TiFe$_{2}$Ir (space group F-43m, cubic), substitutional Ag on the Ir site (Ag$_\text{Ir}$), 1 out of 8 by DFT-PBEsol -> electronic density of states near the Fermi level (within about 0.4 eV) 0.598 states/eV per atom, spin polarisation of the electronic states near the Fermi level -20.89 %, net μ$_{spin}$ per cell 37.19 μB, largest single-site spin moment (m$_{max}$) 2.883 μB
Zr$_{3}$IrRhNiAl$_{3}$ (space group P3, trigonal), neutral Zr-on-Al antisite defect (Zr$_\text{Al}$), 27-atom supercell by DFT-HSE06 -> electronic density of states near the Fermi level (within about 0.4 eV) 0.420 states/eV per atom
PdAu$_{2}$In (space group P4/mmm, tetragonal), substitutional Hg on the Au site (Hg$_\text{Au}$), 1 out of 16 by SG4 -> electronic density of states near the Fermi level (within about 0.4 eV) 0.412 states/eV per atom
MgRh$_{3}$B (space group Amm2, orthorhombic), neutral Mg-on-Rh antisite defect (Mg$_\text{Rh}$) (14-fold site), 30-atom supercell by MS-PBEl -> electronic density of states near the Fermi level (within about 0.4 eV) 0.585 states/eV per atom
La$_{5}$Ag$_{2}$Sb (space group I4/mcm, tetragonal), substitutional Li on the Ag site (Li$_\text{Ag}$), 1 out of 8 by DFT-r2SCAN -> electronic density of states near the Fermi level (within about 0.4 eV) 1.166 states/eV per atom
Nb4WMo3 (space group P4/mmm), Mn substituting for Mo (site 1 of 2), 1 in 12 by r2SCAN+rVV10 -> electronic density of states near the Fermi level (within about 0.4 eV) 0.657 states/eV per atom
Hf$_{2}$GeSb (space group P6$_{3}$/mmc, hexagonal) by optPBE-vdW -> electronic density of states near the Fermi level (within about 0.4 eV) 0.473 states/eV per atom
HfTa$_{5}$C$_{6}$ (space group P4/mmm, tetragonal), substitutional Si on the C site (Si$_\text{C}$) (site 3 of 4), 1 out of 24 by r2SCAN+SOC -> electronic density of states near the Fermi level (within about 0.4 eV) 0.291 states/eV per atom
InGa3As3Sb (space group R3m), Cd substituting for Ga (site 1 of 3), 1 in 12 by DFT-r2SCAN -> electronic density of states near the Fermi level (within about 0.4 eV) 0.081 states/eV per atom
CsCuAs (space group C2/m, monoclinic), neutral As vacancy defect (v$_\text{As}$), 36-atom supercell by DFT-PBEsol -> electronic density of states near the Fermi level (within about 0.4 eV) 0.556 states/eV per atom
TaB (space group P2$_{1}$/m, monoclinic) by DFT-r2SCAN -> electronic density of states near the Fermi level (within about 0.4 eV) 0.206 states/eV per atom
Co$_{3}$NiO$_{8}$ (space group R-3m, rhombohedral) by rVV10 -> electronic density of states near the Fermi level (within about 0.4 eV) 0.735 states/eV per atom, spin polarisation of the electronic states near the Fermi level -54.44 %, G$_{H}$ 34.94 GPa, Hill Young's modulus E$_{H}$ 91.56 GPa, C$_{11}$ 316.4 GPa, C$_{12}$ 103.5 GPa